Calculated properties

Formula  Case  Functional  C_Q(⁶⁹Ga) [MHz]  Spin density integrated over the atom's Voronoi cell [electrons]
GaN  Sc–Fe complex (Sc_Ga–Fe_Ga), charge +1, spin 2, about C1 symmetry, nucleus: Ga with 4 N at 1.93 to 2.01 Å, 3.15 Å from the atom with the most spin  r²SCAN on HSE06 geometries  20.5  0.007